First-principles data

ZrO2 [Pca21]
functional: a search for hops corrected in HSE06 (with a learned potential, which alone relaxed some or all structures)
remark: here with no correction for the supercell's size
migration barrier for O by vacancies along the easiest path, by HSE06: 0.64 eV

cubic ordered W₀.₅Mo₀.₅O₃ [P-43m, #215], ion: O, by: vacancy, directions: 1
functional: HSE06 (on a learned potential's structures, which DFT didn't relax again where its forces were small, with any size correction from that potential's own relaxations, and in HSE06's lattice)
migration barrier for O by vacancies along the easiest path, by HSE06: 0.27 eV

tetragonal Li₄WO₅ [I4, #79]
functional: a search for hops corrected in HSE06 (with a learned potential, which alone relaxed some or all structures)
remark: here with no correction for the supercell's size
migration barrier for O by vacancies along the easiest path, by HSE06: 1.59 eV

SrCeO3 [Pnma], ion: O, by: vacancy, directions: 1
functional: a search for hops corrected in HSE06 (with a learned potential, which alone relaxed some or all structures)
migration barrier for O by vacancies along the easiest path, by HSE06: 0.33 eV

rhombohedral LaAc₃Fe₂Ga₂O₁₂ [R32, #155], ion: O, by: vacancy, directions: 1
functional: a search for hops corrected in HSE06 (with a learned potential, which alone relaxed some or all structures)
remark: here with no correction for the supercell's size
migration barrier for O by vacancies along the easiest path, by HSE06: 0.27 eV

YCrO3 [Pnma]
functional: a search for hops corrected in HSE06 (with a learned potential, which alone relaxed some or all structures)
remark: here with no correction for the supercell's size
migration barrier for O by vacancies along the easiest path, by HSE06: 0.96 eV

ilmenite-type zinc metatitanate [R-3, #148], ion: O, by: vacancy, directions: 1
functional: a search for hops corrected in HSE06 (with a learned potential, which alone relaxed some or all structures)
remark: here with no correction for the supercell's size
migration barrier for O by vacancies along the easiest path, by HSE06: 0.75 eV

orthorhombic NaLaTa₂O₇ [Imma, #74], ion: O, by: vacancy, directions: 1
functional: a search for hops corrected in HSE06 (with a learned potential, which alone relaxed some or all structures)
migration barrier for O by vacancies along the easiest path, by HSE06: 2.91 eV